Computed values

Calculations on Ge2Ga2O5 (P-3m1) with HSE06@PBE yield a calculated band gap of 1.35 eV.
Calculations on HfZrSe4 (I-4m2) (+3% uniaxial strain along [001], other dimensions held) with HSEsol (remark: doubtful: the step to a band edge, which was taken from another method's bands, may not hold here) yield a calculated band gap of 0.50 eV.
Calculations on BaAg2Ga (R-3m) with r²SCAN+D3(BJ) yield a calculated band gap of 0.00 eV.
With HSE03, we obtain for CrBO3 (R-3c) a calculated band gap of 4.00 eV.
With PBE+D3(BJ), we obtain for GeSi2N4 (Cc) (-1.6% uniaxial strain along [010]) a calculated band gap of 3.37 eV.
Calculations on In2Ga2SSe3 (P3m1) (-3% uniaxial strain along [11-20], other dimensions held) with HSE06 yield a calculated band gap of 1.48 eV.
With PBEsol, we obtain for CuAlTe2 (R-3m) a calculated band gap of 0.00 eV. Measurements on CuAlTe2 (chalcopyrite, I-42d) find a band gap of 2.06 eV (300 K).
Calculations on CaGaSiH (P3m1) (on the lattice of CaGaGeH) with LDA yield a calculated band gap of 0.00 eV.
With HSE06@PBE, we obtain for MgZnW2O8 (P2) a calculated band gap of 4.86 eV.
With rev-vdW-DF2, we obtain for TaV2ReS8 (P2/m) (on the lattice of TaW2ReS8) a calculated band gap of 0.00 eV.
With PBE, we obtain for a free-standing 2D crystal of ZrSSe a calculated band gap of 0.73 eV.
With r²SCAN, we obtain for Cr3Nb2WN6 (Cmmm) a calculated band gap of 0.00 eV.